Task: estimate the r2SCAN+rVV10 result for a free-standing (100) film of 8 cation layers cut from tetragonal (P42/nmc) Hf0.5Zr0.5O2 (indexed on a 3.6 × 3.6 × 5.2 Å cell, Hf and Zr in alternate planes, with 4 H2O taken up on each face per 37 Å² cell) (remark: not checked against measurements).
Answer: surface stress along the cell's 5.18 Å edge (positive if tensile) -0.69 N/m, surface stress perpendicular to the cell's 5.18 Å edge (positive if tensile) 2.55 N/m and magnitude of the shear surface stress along the cell's 5.18 Å edge 0.20 N/m

Task: estimate the r2SCAN+rVV10 result for an isolated slab with 8 metal-atom layers built from bulk P21/c HfO₂ in the (1̄01) orientation (H₂O coverage of 2 per 35 Å² on each side) (remark: not checked against measurements).
Answer: surface stress along the cell's 5.18 Å edge (positive if tensile) 0.68 N/m, surface stress perpendicular to the cell's 5.18 Å edge (positive if tensile) 1.29 N/m and magnitude of the shear surface stress along the cell's 5.18 Å edge 0.01 N/m